Calculated properties

| formula | system | theory | remark | Hf 4f7/2 BE shift from the substrate signal [eV] | Hf 4f7/2 XPS shift due to initial-state effects, measured from the substrate's own peak [eV] | final-state component of the Hf 4f7/2 CLS (referenced to the substrate line) [eV] |
|---|---|---|---|---|---|---|
| monoclinic HfO2(-111) hydroxylated to 2.3 bridged and 2.3 terminal OH groups/nm² | surface Hf atom (bonded to 6 O, and to O of the adsorbate; 1.6 Å below the adsorbate-free surface's top heavy atom; one of 2 alike) beside intact adsorbed RuO4, at a coverage of 0.76/nm² | r²SCAN ΔSCF on r²SCAN+rVV10 geometries | its lab check passed, but had no case like this; less sure for a transition metal in a compound | -0.03 | -0.13 | 0.10 |